Calculated properties

- Sr2LuAsO6 in C2/m: MACE-MPA-0 (machine-learned potential) bulk modulus 146 GPa
- AuSbSn in No. 156: RPA@r²SCAN (remark: doubtful: it includes the strain energy of another functional's geometry) energy of formation -0.02 eV/atom
- Pt2RuAl4 in R3m: HISS theoretical band gap 0.00 eV
- As2Ga2InN in No. 156: PET-OMat-S (machine-learned potential) (remark: without LO-TO splitting) top optical phonon 546 cm-1
- AlCo6Ga in No. 123, +1.5% biaxial strain in the (110) plane: PBEsol lattice constant a 3.617 Å, lattice constant c 6.789 Å, density 8.424 g/cm³, mean distance to the nearest neighbour 2.480 Å, shortest distance from Ga to its first shell of neighbours 2.479 Å, longest distance from Ga to its first shell of neighbours 2.596 Å
- N3NbSr2 in No. 15, +2% biaxial strain in the (001) plane, other dimensions held: SevenNet-0+D3(BJ) (machine-learned potential) energy relative to the unstrained cell 6.814 meV/atom, mean in-plane stress, positive in tension 2.949 GPa
- SSeTi2 in No. 164: PBEsol volume 15.4 Å³/atom
- As7Ga8Sb in No. 121: PBEsol energy of formation -0.28 eV/atom